DFT results

DFT-PBEsol predicts that a PdPtZn<sub>4</sub>(100) slab in C2/m (film thickness 4.1 Å) (remark: doubtful) has an electron work function of 3.64 eV.
DFT-PBEsol gives a Lu-for-Gd substitution (site 1 of 3) in B-gadolinium oxide (1 in every 12 substituted) a lattice constant a of 13.93 angstrom, a b-axis length of 3.532 angstrom, a c of 8.666 angstrom, an average distance from the dopant site to its 7 nearest neighbors of 2.346 angstrom and a ΔV/V (per-atom volumes) of -0.923 %.
DFT (LDA) gives the (100) surface of LaAgOSe in P4/nmm (4.1 Å film) an electron affinity χ of 3.69 eV.
PET-OMat-S (machine-learned potential) predicts that Co<sub>2</sub>FeNi in R3m has a G<sub>VRH</sub> of 73.80 GPa, a polycrystalline Young's modulus (Hill) of 193.6 GPa, a second-order elastic constant C<sub>11</sub> of 303.8 GPa, a second-order elastic constant C<sub>12</sub> of 127.8 GPa, a second-order elastic constant C<sub>13</sub> of 81.83 GPa and a second-order elastic constant C<sub>33</sub> of 348.9 GPa.